First-principles data

optB88-vdW//rev-vdW-DF2 run on SiBr₂I₂ adsorbed on silicon-terminated ZrSi₂(021) (lattice axes c < a < b) (remark: the same calculation in rev-vdW-DF2 missed its lab check; some starts fell apart, so it may be short-lived) finished: adsorption energy (negative if bound) = -0.96 eV, formation energy (against HBr(g), SiH4(g), HI(g) and H2(g)) = -3.87 eV
HSE06 run on alpha-Al2O3 [R-3c], Ru on Al's site, charge +2, spin 3/2, about C3 symmetry, nucleus: O with 3 Al at 1.91 to 2.08 Å and 1 Ru at 1.96 Å, 1.96 Å from the atom with the most spin, mean of 3 alike finished: isotropic ¹⁷O hyperfine coupling a = -1.88 MHz, axial ¹⁷O hyperfine coupling b (A∥ = a + 2b) = 2.73 MHz, quadrupole coupling eQVzz/h of ¹⁷O = -3.60 MHz, field-gradient asymmetry η = 0.84, net spin on the atom (in its Voronoi cell) = 0.070 electrons, net s spin on the atom (in its PAW sphere) = 0.001 electrons
HISS run on monoclinic HfO₂ [#14], Sn–Li defect pair (Sn_Hf–Liᵢ), spin magnetic moments of 0 and 1 μB in charge states +1 and 0, respectively (remark: one charge is never the lowest (negative U); such values missed their lab check) finished: relaxation energy (charge +1, from the geometry of charge 0) = 1.58 eV, Huang Rhys factor (charge +1, from the geometry of charge 0) = 31, effective phonon energy (charge +1, along the +1/0 configuration coordinate) = 46 meV, effective phonon energy (charge 0, along the +1/0 configuration coordinate) = 41 meV
r²SCAN molecular dynamics run on clean W(100), one impact of a neutral 25 eV He atom, normal incidence, impact line 1.63 Å from a top W atom and 1.06 Å from another W atom 1.5 Å below the top, slab at 0 K (remark: the slab is thin for this impact; one trajectory, not a mean) finished: greatest depth of the He (below the host's highest atom, negative above it) = 9.67 Å
PBEsol ΔSCF on r²SCAN+rVV10 geometries run on clean (111)-oriented Cu₂O surface, surface O atom (bonded to 2 Cu, and to C of the adsorbate; 0.1 Å above the adsorbate-free surface's top heavy atom) beside intact adsorbed Mo(CO)6, adsorbed at an areal density of 0.81/nm² (remark: its lab check passed, but had no case like this; another termination may be more stable; the surface is metastable, as it has a lower form; partly dissociated, with a bond stretched by over 18%; includes a rearrangement of the slab; a bond of the surface opens; less sure, as electrons probably drifted into a level that the hole pulls down) finished: core-level O 1s binding energy (from the vacuum level of the adsorbate-free surface, calibrated to one measured line) = 537.07 eV, core-level O 1s binding-energy shift (relative to the substrate's own line) = 1.06 eV
harmonic transition-state theory on optB88-vdW//rev-vdW-DF2 run on the reaction Al(CH3)2* + RhCl3* → Al(CH3)2Cl* + RhCl2* on Al/Rh-terminated RhAl(110) (remark: the same calculation in rev-vdW-DF2 missed its lab check on barriers; close to its periodic image, so may depend on the cell's size; no saddle, as the path falls straight to the products) finished: log10 of the forward rate constant in s⁻¹ (200 °C, per site at unit coverages) = 11.5, log10 of the forward rate constant in s⁻¹ (300 °C, per site at unit coverages) = 11.6, log10 of the forward rate constant in s⁻¹ (400 °C, per site at unit coverages) = 11.6, log10 of the backward rate constant in s⁻¹ (300 °C, per site at unit coverages) = 3.3
r²SCAN run on MgAl₂O₄ [#227], spinel lattice, [11̄0] shear in the (111) plane, with all other stresses relaxed (remark: past the first instability in r2SCAN) finished: strain energy (at 28% shear strain) = 140.1 meV/atom, strain energy (at 31.5% shear strain) = 170.6 meV/atom, strain energy (at 35% shear strain) = 204.3 meV/atom, strain energy (at 38.5% shear strain) = 240.0 meV/atom, strain energy (at 42% shear strain) = 276.2 meV/atom, strain energy (at 43.8% shear strain) = 294.0 meV/atom
r²SCAN+rVV10 run on antipolar orthorhombic (Pbca) HfO2 with Ce on 6.25% of the cation sites, clamped to the polar phase's (001) plane at +3% biaxial strain, in its own lowest orientation, one quasi-random Hf30Ce2O64 cell finished: volume per cation site = 34.45 Å³, mean in-plane stress (positive if tensile) = 11.5 GPa